When Heusler TiCo2Al [Fm-3m, #225] is calculated with GW (G0W0 from PBEsol), the calculated band gap is 0.00 eV.
When FeCo2Te4 [C2/m, #12] is calculated with PET-OMat-S (machine-learned potential), the lowest optical phonon at the zone centre (negative if imaginary) is 77.92 cm⁻¹.
When M'-type lutetium tantalate (under biaxial strain of -2% in the (100) plane) is calculated with HSEsol, the calculated band gap is 5.49 eV.
We ran DFT (r2SCAN) on CoAl2 [I4/mmm] and found that its density of states within about 0.2 eV of the Fermi level is 0.511 states/eV per atom, its mean Fermi velocity is 3.051 10⁵ m/s, its shear modulus (Hill average) is 71.64 GPa, its Young's modulus (Hill average) is 186.7 GPa and its Poisson's ratio (Hill average) is 0.303.
We ran HSE03 on CrPtPd6 [P4/mmm] and found that its calculated band gap is 0.00 eV.
When NiTa2Se6 [C2/m, #12] is calculated with r²SCAN+rVV10, the formation energy is -0.75 eV/atom.
When TaSn3SSe7 [P3m1, #156] is calculated with r²SCAN+D3(BJ)-ATM, the density of states within about 0.4 eV of the Fermi level is 0.210 states/eV per atom.
When Rh2NiAl4 [R-3m] (-1.5% biaxial strain in the (0001) plane) is calculated with DFT (r2SCAN), the volume is 13.9 Å³/atom.
When Ta7Co6 μ phase (under biaxial strain of -0.5% in the (0001) plane) is calculated with DFT-PBEsol, the volume is 13.8 Å³/atom.
When La6GeTe3S2 [C2/m, #12] is calculated with DFT-PBEsol, the density of states within about 0.4 eV of the Fermi level is 0.478 states/eV per atom.
We ran HSE12s on Sc2IrNi2Pt [P-1, #2] and found that its calculated band gap is 0.00 eV.
We ran hybrid DFT (HSE06) on PbMgSe2 [Pmmn, #59] (applied [010]–[100] shear of +1.5%) and found that its calculated smallest direct gap is 1.957 eV.
We ran r²SCAN+D3(BJ) on C2H6O2S [Cmcm, #63] and found that its electron effective mass is 0.69 m_e.
When 2H-tungsten ditelluride [P63/mmc, #194] (+1.5% axial strain in the [11-20] direction) is calculated with MN12-SX, the reflectance at 589 nm is 41.09 %, the refractive index at 589 nm is 4.402, the extinction coefficient at 589 nm is 0.843, the refractive index at 193 nm is 1.468 and the extinction coefficient at 193 nm is 2.415.
We ran hybrid DFT (HSE06) on CdZnPbSe4 [I-4, #82] and found that its calculated smallest direct gap is 1.097 eV and its hole mass (harmonic mean over directions) is 0.276 m_e.
We ran r²SCAN+rVV10 on V2OH2F2 [C2/c, #15] (applied [010]–[001] shear of +2.4%) and found that its magnetic moment is 0.57 μB/atom.
We ran hybrid DFT (HSE06) on KAl2TaO6 [R-3, #148] and found that its calculated smallest direct gap is 6.060 eV.
When IrCu4Al5 [C2/m, #12] is calculated with DFT (r2SCAN), the density of states within about 0.2 eV of the Fermi level is 0.260 states/eV per atom, the shear modulus (Hill average) is 78.71 GPa, the Young's modulus (Hill average) is 198.9 GPa, the Poisson's ratio (Hill average) is 0.264, the longitudinal speed of sound in a polycrystal is 5.966 km/s and the transverse speed of sound in a polycrystal is 3.380 km/s.
We ran PBEsol+SOC on SmMn2Ga2 [I4/mmm, #139] (remark: not the ground state) and found that its density of states within about 0.2 eV of the Fermi level is 2.527 states/eV per atom, its largest spin moment on one atom is 5.202 μB and its largest orbital moment on one atom, in size is 1.968 μB.
When AgCuZnSiSe4 [I-4, #82] is calculated with optPBE-vdW, the onset of strong absorption (10 per μm) is 1.566 eV, the reflectance at 589 nm is 27.52 %, the refractive index at 589 nm is 3.042, the extinction coefficient at 589 nm is 0.671, the refractive index at 193 nm is 2.028 and the extinction coefficient at 193 nm is 2.054.
We ran DFT-PBEsol on MgNi2 [Pnma] and found that its elastic Debye temperature is 439.5 K.
When FeCo4Ni8 [C2/m] (at 8 GPa) is calculated with DFT-PBEsol, the volume is 10.1 Å³/atom.
When Hg8Ge [I4/mmm, #139] is calculated with WC (remark: doubtful: it includes the strain energy of another functional's geometry), the formation energy is 0.08 eV/atom.
When La3Zn2N3P2 [I4/mmm] is calculated with DFT-PBEsol, the volume is 16.6 Å³/atom.
We ran optB86b-vdW+U+SOC on La6FeBi2 [P-62m, #189] and found that its magnetic moment is 0.05 μB/atom.
Experiment gives Bi2TeSe2 (R-3m) a formation enthalpy of -128 kJ/mol. We ran r²SCAN+D3(BJ) on Bi2TeSe2 [C2/m] and found that its formation energy is -0.39 eV/atom.
We ran PET-OMat-S (machine-learned potential) on ordered Zn0.5Cd0.5GeAs2 [P1, #1] and found that its volume is 24.9 Å³/atom.
We ran DFT (r2SCAN) on NbMnPd6 [P4/mmm, #123] and found that its elastic constant C13 is 151.5 GPa, its elastic constant C33 is 267.0 GPa, its elastic constant C44 is 113.2 GPa, its largest spin moment on one atom is 4.370 μB, its Poisson's ratio (Hill average) is 0.307 and its longitudinal speed of sound in a polycrystal is 5.226 km/s.
When potassium ytterbium diselenide [P63/mmc, #194] is calculated with hybrid DFT (HSE06) (remark: 4f levels left out), the calculated band gap is 2.89 eV.
We ran DFT-PBEsol on Au3Ag4In2 [C2/m] (remark: without LO-TO splitting) and found that its highest zone-center phonon is 146 cm-1.
When Rb3MnO4 [I-42m, #121] (P = 2 GPa) is calculated with mBEEF, the magnetic moment is 0.25 μB/atom.
When Y3Ta2N5O2 [I4/mmm, #139] is calculated with DFT (r2SCAN), the volume is 13.3 Å³/atom.